| Compound | Symmetry | Case | Functional | Result |
|---|---|---|---|---|
| ordered WReS₀.₅Se₃.₅ | P1 | neutral vacant Se site (site 6 of 7), supercell size: 24 atoms | LDA | average DOS within approximately ±0.4 eV of the Fermi level 0.374 states/eV per atom |
| ordered Zr₀.₅Ti₀.₅Se₂ | P2/m | Rh-for-Ti substitution, Rh doping level: 12.5% | r²SCAN-L | average DOS within approximately ±0.4 eV of the Fermi level 0.198 states/eV per atom |
| Ni2 Pt5 Si1 | Pbam | neutral vacant Pt site (next to 4 Ni, 7 Pt and 1 Si), supercell size: 32 atoms | LDA | average DOS within approximately ±0.4 eV of the Fermi level 1.227 states/eV per atom; degree of spin polarisation around EF -12.88 %; total spin magnetic moment of the cell 2.988 Bohr magnetons; maximum spin magnetic moment on a single atom 0.341 Bohr magnetons |
| Co2 Ir1 Nb1 | P4/mmm | Ni-for-Co substitution, 1 in every 16 substituted | HSE06 | average DOS within approximately ±0.4 eV of the Fermi level 0.351 states/eV per atom |
| Ca3 La1 Te8 Y3 | R-3m | Sc-for-Y substitution, 1 in every 6 substituted | optB88-vdW | average DOS within approximately ±0.4 eV of the Fermi level 0.359 states/eV per atom |
| Ca1 Co1 Ga4 | P2₁/m | Ir-for-Co substitution, 1 in every 4 substituted | HSE06 | average DOS within approximately ±0.4 eV of the Fermi level 0.374 states/eV per atom |
| ordered Sr₀.₅Ca₀.₅ZnSi | P-3m1 | - | TASK | average DOS within approximately ±0.4 eV of the Fermi level 0.167 states/eV per atom |
| L12 Ni3Ge | Pm-3m | Si substituting for Ni, 1 in 24 | HSE06 | average DOS within approximately ±0.4 eV of the Fermi level 0.337 states/eV per atom |